{"formula": "tetragonal ZnAu2Pd", "sg": "P4mm", "xc": "DFT-r2SCAN", "electron-phonon resistivity at 300 K [μΩ-cm]": 5.8}
{"formula": "NiAuTe", "sg": "P4/nmm", "xc": "DFT-PBEsol", "electron-phonon resistivity at 300 K [μΩ-cm]": 40.2}
{"formula": "rhombohedral CuPtBa2", "sg": "R3m", "xc": "DFT-PBEsol", "electron-phonon resistivity at 300 K [μΩ-cm]": 41.7}
{"formula": "trigonal Mo6Ta2Ti", "sg": "P-31m", "xc": "DFT-PBEsol", "electron-phonon resistivity at 300 K [μΩ-cm]": 7.5}
{"formula": "cubic GaZnYMg", "sg": "F-43m", "case": "keeping the MgYAuGa lattice", "xc": "DFT-PBEsol", "remark": "doubtful", "electron-phonon resistivity at 300 K [μΩ-cm]": 18.0}
{"formula": "Sc2SbS", "sg": "R-3m", "xc": "DFT-PBEsol", "electron-phonon resistivity at 300 K [μΩ-cm]": 36.7}
{"formula": "trigonal TiSi4TaC6", "sg": "P3m1", "xc": "DFT-r2SCAN", "remark": "doubtful", "electron-phonon resistivity at 300 K [μΩ-cm]": 181.5}
{"formula": "tetragonal Ru3Ta2Lu", "sg": "P4/mmm", "xc": "DFT-PBEsol", "electron-phonon resistivity at 300 K [μΩ-cm]": 56.9}
{"formula": "tetragonal CdPd5P", "sg": "P4/mmm", "case": "keeping the Pd5GaP lattice", "xc": "DFT-PBEsol", "electron-phonon resistivity at 300 K [μΩ-cm]": 9.5}
{"formula": "NbRu3", "sg": "I4/mmm", "xc": "DFT-PBEsol", "electron-phonon resistivity at 300 K [μΩ-cm]": 15.7}
{"formula": "hexagonal ZnBaSi", "sg": "P63/mmc", "xc": "DFT-r2SCAN", "remark": "doubtful", "electron-phonon resistivity at 300 K [μΩ-cm]": 60.7}
{"formula": "MgScHf2N", "sg": "P4/mmm", "xc": "DFT-r2SCAN", "electron-phonon resistivity at 300 K [μΩ-cm]": 24.9}
{"formula": "tetragonal Co3Ru3WTa", "sg": "P4mm", "xc": "DFT-r2SCAN", "electron-phonon resistivity at 300 K [μΩ-cm]": 15.7}
{"formula": "orthorhombic MoGe", "sg": "Cmcm", "case": "keeping the MoSi lattice", "xc": "DFT-r2SCAN", "electron-phonon resistivity at 300 K [μΩ-cm]": 20.9}
{"formula": "hexagonal Zn3Ni2Zr", "sg": "P6/mmm", "xc": "DFT-PBEsol", "electron-phonon resistivity at 300 K [μΩ-cm]": 28.9}
{"formula": "LaRuGe", "sg": "P63/mmc", "xc": "DFT-PBEsol", "electron-phonon resistivity at 300 K [μΩ-cm]": 55.3}